compound	symmetry	case	functional	remark	result
elemental silicon (Si)	Fd-3m, no. 227	tungsten replacing silicon at the Frank partial dislocation bordering an inserted extra plane, Burgers vector 1/3⟨111⟩, line along ⟨110⟩, fault plane (111), core structure: 5/7 ring, with every atom fourfold, one defect per 15.4 Å of line	r²SCAN	-	nearest-neighbour distance of W in the bulk, charge state 0 2.44 Å; net charge on the tungsten atom from Löwdin population analysis, for the bulk defect with total charge 0 0.45 e; Hirshfeld magnetic moment of W in the bulk in charge state 0 1.46 μB; relaxation volume in the bulk, charge state 0 6.2 Å^3
borosilicate glass with 4 B per 15 Si and one extra W atom	-	charge state +3, averaged over the lowest-energy site in each cell	r²SCAN	this method missed its lab check; the glass is a bond-switching model	nearest-neighbour distance from W 2.12 Å